Simulation summary

compound & symmetry & system & method & remark & result \\
\hline
EtCOOH adsorbed on bare NiSi(010), in the setting Pnma, whose b is the shortest axis & - & coverage 0.89 per nm², intact & rev-vdW-DF2 & not checked against measurements; the thin slab distorts; the surface is metastable, as it has a lower form; at best metastable, as a reacted form is lower in r2SCAN+rVV10; a bond of the surface opens & E_slab+ads − E_slab − E_ads,free -1.74 eV \\
Mo((CH3)3CNH)(NH3)* → Mo(NH3)* + (CH3)3CNH* on the Mo/N-terminated β-Mo2N(001) surface & - & - & r2SCAN+rVV10//rev-vdW-DF2 & this method puts whole depositions too far uphill & energy of reaction with all species adsorbed separately 0.28 eV \\
α-cristobalite SiO2(101) with 4.9 Si-CH3 per nm² & - & O atom (in O3; bonded to 2 O) of reacted O3 (turned into CH3O3 (with CH3 from the slab, on Si)), coverage 0.61 per nm² & HSE06 ΔSCF on r2SCAN+rVV10 geometries & not checked against measurements; other products may be lower; less sure, as electrons probably drifted into a level that the hole pulls down & core-level O 1s binding-energy shift (relative to O bonded to 2 O in gaseous O3) -7.36 eV \\
the gas-phase dissociation MoO2(OH)2 → MoO2(OH) + OH & - & - & CCSD(T)//ωB97X-D3(BJ) & not checked against measurements; some of this molecule's thresholds have a large triples correction & dissociation energy at 0 K 4.61 eV \\
bare W(110) surface & - & (cyclopentadienyl)tris(dimethylamido)hafnium adsorbed on a full inhibitor layer of butanal (bound by butanal → C4H7O* + ½ H2; 4.0 per nm²), 1.48 nm² cell & transition-state theory on r2SCAN+rVV10 & not checked against measurements; with estimated vibrations & log10 of the rate constant for non-dissociative desorption in s⁻¹ at 150 °C 12.1 \\
gaseous Fe(dmap)2 & - & dmap: 1-dimethylamino-2-propoxo & PBE0-D3(BJ) & a ground state's spin is unsure & distance from the central Fe to the ligand O atom 1.872 Å; distance from the central Fe to the ligand N atom 2.219 Å; partial charge on the central Fe from IAO population analysis 1.24 e; q_Bader(Fe), central atom 1.32 e \\
Ge + Bi system (two neutral atoms in free space) & - & lowest electronic state found, head-on collision, by centre-of-mass energy & scalar-relativistic PBE0 & not checked against measurements & apsis of the collision at 300 eV 0.940 Å; apsis of the collision at 1000 eV 0.697 Å; apsis of the collision at 3000 eV 0.510 Å \\
rhombohedral-stacked bilayer BN (Ab Bc from bottom to top) & - & under a vertical pressure of 4 GPa, sites lettered from the bottom, anions in capitals & optB86b-vdW & not checked against measurements & E_VBM − E_vac (top side) -5.802 eV; conduction-band minimum (CBM) measured from the upper-surface vacuum level -1.438 eV \\
HfNi2Si2 & I4/mmm, No. 139 & - & RPBE & not checked against measurements & resistivity–mean free path product for transport along a, constant-λ approximation 12.3 ×10⁻¹⁶ Ω m²; ρλ along the c axis at constant λ 7.39 ×10⁻¹⁶ Ω m²; direction-averaged ρ₀λ product (constant mean free path approximation) 10.0 ×10⁻¹⁶ Ω m² \\
Si(100)-(2×1), with one H on each dimer atom versus amorphous SiO2 with 4.1 OH per nm² & - & initial uptake of SiH2I2 with no inhibitor, precursor at 10 Pa & transition-state theory on ωB97M-V//r2SCAN+rVV10 (no better than guessing on published processes) & r2SCAN+rVV10 missed its lab check on sticking probabilities; first steps on ideal surfaces, not a film's selectivity; one patch of a glass that a learned potential made; the limits are for a further step that takes 1 s or no time; the slab has a lower form; this approach missed its lab check on selectivity; uptake on H-terminated Si is rough & lower bound on log10 of the ratio of the uptake rate on H-terminated Si to that on SiO2 at 250 °C -8.4; lower bound on log10 of the ratio of the uptake rate on H-terminated Si to that on SiO2 at 400 °C -6.3; lower bound on log10 of the ratio of the uptake rate on H-terminated Si to that on SiO2 at 550 °C -4.9; upper bound on log10 of the ratio of the uptake rate on H-terminated Si to that on SiO2 at 250 °C -6.9; upper bound on log10 of the ratio of the uptake rate on H-terminated Si to that on SiO2 at 400 °C -5.1; upper bound on log10 of the ratio of the uptake rate on H-terminated Si to that on SiO2 at 550 °C -3.9 \\
clean monoclinic ZrO2(-111) surface & - & C atom (in C5H7O2; bonded to 3 H and C; one of 2 alike) of reacted acetylacetone (enol) (split into C5H7O2 (on Zr) and H (on O)), coverage 0.75 per nm² & PBEsol ΔSCF on r2SCAN+rVV10 geometries & its lab check passed, but had no case like this; other products may be lower & C 1s BE (vs. E_vac of the adsorbate-free surface, one-point calibration to experiment) 290.10 eV \\
reaction Al(CH3CH(CH2)CH3)3* → Al(CH3CH(CH2)CH3)2* + CH3CH(CH2)CH3* on Al-terminated θ-CuAl2(001) & - & - & harmonic transition-state theory on optB88-vdW//rev-vdW-DF2 & the same calculation in rev-vdW-DF2 missed its lab check on barriers; no saddle, as the path falls straight to the products & log10 of the forward rate constant in s⁻¹ at 200 °C 10.4; log10 of the forward rate constant in s⁻¹ at 300 °C 10.7; log10 of the forward rate constant in s⁻¹ at 400 °C 11.0; log10 k_b (s⁻¹ per site, unit coverages) at 300 °C 7.3; log10 of the probability of reaction per surface impingement from the gas at 300 °C 0.0 \\
layer of adsorbed SiF on Si-terminated C49 TiSi2(021) (lattice parameters a < c < b) & - & 1.36 nm² cell & rev-vdW-DF2 & - & work function at an adsorbate density of 0.7 nm⁻² 5.03 eV; average Bader charge per adsorbate at a coverage of 0.7 nm⁻² -0.24 e; work function at an adsorbate density of 2.2 nm⁻² 5.31 eV; average Bader charge per adsorbate at a coverage of 2.2 nm⁻² -0.24 e; work function at an adsorbate density of 3.7 nm⁻² 5.60 eV; average Bader charge per adsorbate at a coverage of 3.7 nm⁻² -0.20 e \\
2×1 reconstruction of the clean Ge(001) surface & - & reaction GeH4(g) → GeH3* + H* (dissociative adsorption; GeH3 goes to the Ge atom and H to the Si atom) at the two atoms of one dimer (bare Ge and bare Si), 2.56 nm² cell & rev-vdW-DF2//r2SCAN+rVV10 & not checked against measurements & adsorption energy of the reactant before it reacts (negative values mean binding) -0.34 eV; reaction energy ΔE, separated reactants → product -1.63 eV \\
Heusler Ni2TaGa & - & r2SCAN structure & r2SCAN + Boltzmann transport with a constant mean free path & this method missed its lab check; the lattice has imaginary phonons at 295 K in one or more functionals & ordinary Hall coefficient R_0 in the weak-field limit at 295 K (negative for electron-like carriers) 2.87 ×10⁻¹⁰ m³/C \\
As + Hg system (two neutral atoms in free space) & - & lowest electronic state found, relative to the separate atoms & scalar-relativistic Hartree-Fock & not checked against measurements & interaction energy ΔE_int at 1.4 Å 38.49 eV; interaction energy ΔE_int at 1.5 Å 25.59 eV; interaction energy ΔE_int at 1.6 Å 17.20 eV; interaction energy ΔE_int at 1.8 Å 8.069 eV; interaction energy ΔE_int at 2 Å 3.875 eV; interaction energy ΔE_int at 2.2 Å 1.841 eV \\
a free-standing (11-20) film of 3 cation layers cut from wurtzite (P63mc) GaN & - & bare & r2SCAN+rVV10 & not checked against measurements & ⟨M–N⟩ bond length of 3-coordinated surface N atoms 1.89 Å; average net atomic charge (Bader) of surface nitrogen with 3 cation neighbors -1.52 e \\
gaseous SnS2 & - & name: tin disulfide & ωB97M-V//ωB97X-D3(BJ) & - & S 3p weight in the hole orbital created by vertical ionization 98 %; RMS radius of the vertically ionized orbital 2.4 Å \\
body-centered cubic elemental tantalum & - & Be substitutional (Be(Ta)) & RPBE & the same calculation in PBEsol missed its lab check & isotropic elastic dipole (positive for lattice expansion) -8.1 eV \\
Ge(100)-(2×1), with one H on each dimer atom & - & butanethiol adsorbed, 1.28 nm² cell & transition-state theory on HSE06-D3(BJ)//r2SCAN+rVV10 & not checked against measurements & log10 of the rate constant for non-dissociative desorption in s⁻¹ at 150 °C 11.6; log10 of the rate constant for non-dissociative desorption in s⁻¹ at 250 °C 12.6 \\
single Cu adatom at an A-type step on Cu(111) with Al in every other edge site & - & - & GGA-PBEsol & the same calculation in r2SCAN+rVV10 missed its lab check on metal adatoms; the added element's arrangement is assumed & adatom adsorption energy at the lower step edge, referenced to the isolated atom (negative if bound) -3.853 eV \\
gaseous SiBr4 & - & name: silicon tetrabromide & ωB97M-V//ωB97X-D3(BJ) & - & vertical IP 10.78 eV; AIE 10.31 eV \\
isolated slab with 6 metal-atom layers built from bulk P21/c HfO2 in the (010) orientation & - & with 1 × (3 O replaced by 2 N) on each face per 26 Å² cell & HSE06 on r2SCAN+rVV10 geometries & not checked against measurements; the k-mesh can miss a band edge & ionization energy averaged over both surfaces 8.00 eV; electron affinity χ (two-surface average) 4.32 eV; calculated electronic band gap (counting any surface states) 3.7 eV \\
wurtzite AlN with La on 8.33% of the cation sites & - & (0001) film at +1% biaxial strain, one quasi-random Al44La4N48 cell & r2SCAN+rVV10 & - & mean BEC of Al perpendicular to c 2.58 e; mean Born dynamical charge of Al along [0001] or [001] (c axis) 2.73 e; mean BEC of La perpendicular to c 3.82 e; mean Born dynamical charge of La along [0001] or [001] (c axis) 3.85 e; mean BEC of N perpendicular to c -2.68 e; mean Born dynamical charge of N along [0001] or [001] (c axis) -2.82 e \\